Calculated properties

r²SCAN+rVV10 predicts that HgInTeI (space group #156) has a band centre from the valence band top (filled shells, Te 5s) of -10.93 eV, an electrons per atom (filled shells, Te 5p) of 4.3, a band centre from the valence band top (filled shells, Te 5p) of -2.41 eV, an electrons per atom (filled shells, I 5p) of 5.5 and a band centre from the valence band top (filled shells, I 5p) of -2.33 eV.